Simulation summary

Within DFT-r2SCAN, CaO (Fm-3m) (pure shear stress on the (110) plane in the [1-10] direction) (remark: past the first instability in r2SCAN) is found to have a separation of the calcium–oxygen neighbours most extended by the load when sheared to 14% strain of 2.611 Å, a separation of the calcium–oxygen neighbours most extended by the load when sheared to 17.5% strain of 2.678 Å, a separation of the calcium–oxygen neighbours most extended by the load when sheared to 21% strain of 2.747 Å, a separation of the calcium–oxygen neighbours most extended by the load when sheared to 24.5% strain of 2.819 Å, a separation of the calcium–oxygen neighbours most extended by the load when sheared to 28% strain of 2.893 Å and a separation of the calcium–oxygen neighbours most extended by the load when sheared to 31.5% strain of 2.968 Å.